DFT results

| formula | system | functional | remark | rigid dissociation energy for loss of neutral S (no atoms relaxed) [eV] |
|---|---|---|---|---|
| rearranged form of bare monoclinic HfO2(001), then modified (O replaced by S: 11.4 per nm²) | recoil ejection of S from the surface, kick along the outward normal to the S atom, which has 6 S-Hf bonds to the surface and lies 1.84 Å below the highest atom, 1.06 nm² cell at 0 K | HSE06 on r²SCAN geometries | not checked against measurements | 6.45 |